Formula, Space group, Method, Remark, Result
C1 Co2 Sc1, "P6₂22, no. 180", r2SCAN, -, D(E) averaged from about 0.4 eV below to about 0.4 eV above E_F 0.820 states/eV per atom
C8 Si3 Ti1 W4, "P3m1, no. 156", r2SCAN, -, D(E) averaged from about 0.4 eV below to about 0.4 eV above E_F 0.412 states/eV per atom
Br1 Mg1 O6 Tl1, "P3̄1c, no. 163", MACE-MPA-0 (machine-learned potential), -, polycrystalline transverse sound velocity 2.547 km s⁻¹; elastic Debye temperature θ_D 370.0 K
Fe1 Mn8 Ni1 Ti10, "I4/mmm, no. 139", MACE-MPA-0 (machine-learned potential), without LO-TO splitting, highest-frequency Γ mode without LO–TO splitting 297 1/cm